Calculated properties

r2SCAN+rVV10 gives monoclinic Gd3Bi2O8 (Cm) a density of 8.43 g/cm³, an energy above competing phases of 97 meV/atom and a cohesive energy of 5.79 eV/atom. r2SCAN+U (on a learned potential's structures, which DFT didn't relax again where its forces were small, with any size correction from that potential's own relaxations) gives trigonal Sr4Ni3O9 (P321) (remark: here with no correction for the supercell's size) a migration barrier for O by vacancies in all three directions of 1.78 eV. the study of adsorption in HSE06 (starting from r2SCAN+rVV10's structures) gives a (001)-oriented surface of tetragonal AgCd2AlTe4 (I-42m) (slab: large) an adsorption energy of CO by HSE06 of -0.03 eV. r²SCAN gives hexagonal ErNiP (P63/mmc) an elongation of the equilibrium shape of 1, a flatness of the equilibrium shape of 1.082, a mean surface energy of the equilibrium shape of 1.57 J/m², a formation energy of a 5 nm particle of -1.146 eV per atom and a sphericity of the equilibrium shape of 0.93. r2SCAN+rVV10 gives monoclinic Cu2CdIn2Se5 (Cm) a formation energy of -0.56 eV/atom. r²SCAN gives orthorhombic MgPtZn (Cmcm) a density of 10.10 g/cm³, a cohesive energy of 3.50 eV/atom and a states at Fermi level of 0.272 per eV per atom. HSE06 predicts that orthorhombic KP (P212121) has a computed least direct gap of 1.77 eV. r²SCAN predicts that a (110)-oriented surface of tetragonal BeIn2SiN4 (I-42m) has a surface energy of 1.56 J/m2. the study of doping limits (r2SCAN, against HSE06's band edges) gives Ti2SnO6 (P-31m) a n-type doping limit below the conduction-band bottom of -0.39 eV, a p-type doping limit above the valence-band top of 1.64 eV and a lower doping limit of -0.39 eV. HSE06 without dispersion (on r2SCAN+rVV10's structures) predicts that rhombohedral CrGeTe3 (R-3) (scheme: MBD-FI, parts: layers) has an exfoliation energy in HSE06 without a dispersion term of -0.6 meV/Å². r²SCAN gives hexagonal CaIn2P2 (P63/mmc) an electronic permittivity by r2SCAN of 10.13. r2SCAN+rVV10 gives orthorhombic RbLaCdS3 (Cmcm) a density of 4.15 g/cm³, an energy above competing phases of 32 meV/atom and a cohesive energy of 4.29 eV/atom. the study of adsorption in HSE06+D4 (starting from r2SCAN's structures) predicts that a (10-10)-oriented surface of hexagonal Th5Pb3Ge (P63/mcm) has an adsorption energy of H by HSE06+D4 of -0.90 eV, an adsorption energy of S by HSE06+D4 of -3.25 eV and an adsorption energy of H less that of S by HSE06+D4 of 2.35 eV. r²SCAN predicts that a (100)-oriented surface of cubic La3AsS3 (P213) has an adsorption energy of whole H2O in r2SCAN of -1.08 eV. an optimally tuned hybrid (PBE-based) gives InSb3Te6 (P21/m) a tuned share of exact exchange at short range of 20.8 % and a spread of the Wannier function that it's tuned on of 4.82 Å². r²SCAN predicts that hexagonal TbPdIn (P-62m) has a density of 9.67 g/cm³, an energy above competing phases of -39 meV/atom and a states at Fermi level of 0.82 per eV per atom.